Computed values

With PBEsol+DMFT at 600 K with a fixed double counting, we obtain for GaCo4Ge3 (space group R3, No. 146) a magnetic-ion PDOS normalized to the total DOS at the poorer DMFT gap edge (0 when the gap is absent or determined by a wide band) of 0.00 %.
With DFT-r2SCAN, we obtain for Al3AuTa2(21-30) (space group P6_3/mmc, No. 194) a vacuum work function of 4.36 eV.
Calculations on BaInAs (space group Pnma) with derived from the RPA on formation and cohesion (on r²SCAN's orbitals) yield a −ΔHf per unit mass (RPA) of 0.821 kJ/g.
With DFT-r2SCAN, we obtain for AgSrAs (space group P6_3/mmc, No. 194) an enthalpy of formation of -0.93 eV atom⁻¹.
Calculations on BeB2C2 (space group Pmmn, No. 59) with DFT-HSE06 yield a calculated smallest direct gap of 1.65 eV.
With DFT-r2SCAN, we obtain for Ag3PSe4 (space group Pmn2_1, No. 31) a bulk modulus B of 42 GPa.
With DFT-r2SCAN, we obtain for YAlSi (space group Cmcm) a bulk modulus B of 94 GPa.
Calculations on Th8Nd3 (space group R-3m, No. 166) with DFT-r2SCAN yield an enthalpy of formation of 0.03 eV atom⁻¹.
With DFT-HSE06, we obtain for CdNaAs (space group P4/nmm, No. 129) a calculated energy band gap of 0.47 eV.
With DFT-r2SCAN, we obtain for Ir5Mn3 (space group Cmmm, No. 65) a maximum local moment m_max of 3.51 μ_B, a magnetisation μ0M of 0.22 T, an absolute spin polarisation at the Fermi level of 49 % and an energy of the lowest non-ferromagnetic order relative to the ferromagnetic state of -200 meV per magnetic atom.
Calculations on chlorine (space group Cmce, No. 64) with DD-RSH-CAM yield a calculated energy band gap of 5.11 eV.
With G0W0@r²SCAN (with r²SCAN's spin-orbit coupling added), we obtain for orthorhombic perovskite yttrium scandate a calculated smallest direct gap from G0W0 with spin-orbit coupling of 7.15 eV and a calculated G₀W₀+SOC gap difference Eg(direct) − Eg(fundamental) of 0.04 eV.
Calculations on Y2MnRu3 (space group P63/mmc) with DFT-r2SCAN yield a maximum local moment m_max of 3.65 μ_B, a magnetisation μ0M of 0.26 T, an absolute spin polarisation at the Fermi level of 28 % and an energy of the lowest non-ferromagnetic order relative to the ferromagnetic state of 33.5 meV per magnetic atom.
With DFT-r2SCAN, we obtain for ZrHf5C4(201) (space group C2/m, No. 12) (remark: perhaps lowered by a distortion) a surface energy γ of 2.38 J/m².
With DFT-HSE06, we obtain for Bi2Ba3O8 (space group R-3m, No. 166) a calculated energy band gap of 2.94 eV.
Calculations on MoW2Ti3B4 (space group Amm2, No. 38) with DFT-r2SCAN yield a density of 9.48 g/cm^3, a decomposition energy ΔEd (compound minus competing phases) of 31 meV atom⁻¹, a cohesive energy (E_coh) of 6.73 eV atom⁻¹ and an electronic density of states at the Fermi level N(EF) of 0.26 per eV per atom.